With DFT-r2SCAN, we obtain for an O atom (bonded to 1 In and 3 Zn; 3.55 Å from the defect) at interstitial H (charge -1; as a hydroxyl; nearest metals Ga at 2.4 Å, Zn at 2.5 Å, Zn at 2.5 Å, In at 2.5 Å and Zn at 2.6 Å) in a-In–Ga–Zn–O with cation ratio In:Ga:Zn = 2:1:3 (remark: not checked against measurements; a learned potential made the glass; it may ionize in a larger cell; metals trap two of the electrons, and in HSE06 such forms are almost never as stable as charge +1; includes a lasting rearrangement of the glass; without the cell's charged background, about 0.2 eV higher per unit of positive charge; with the core hole its sign may differ) an initial-state O 1s binding-energy shift (relative to its element's mean in the defect-free film) of -0.12 eV and an initial-state O 1s binding-energy shift (relative to the same atom without the defect) of 0.16 eV. With ωB97X-D3(BJ), we obtain for gaseous SiHClI⁻ (singlet, anion of: chloroiodosilyl radical) a Si-H distance of 1.524 Å, a Si-Cl distance of 2.196 Å, a Si-I distance of 2.607 Å, a Cl-Si-H angle of 94 degrees, a Cl-Si-I angle of 99 degrees and a H-Si-I angle of 91 degrees.